Calculated properties

Task: estimate the HSE06 on r2SCAN geometries result for a Zn atom (bonded to 5 O at 1.94 to 2.46 Å) in amorphous InGaZnO4 (cooled at 270 K/ps) (defect-free, quenched sample 2) (remark: such values missed their lab check; a learned potential made the glass).
Answer: ⁶⁷Zn quadrupole coupling C_Q (eQV_zz/h) -22.8 MHz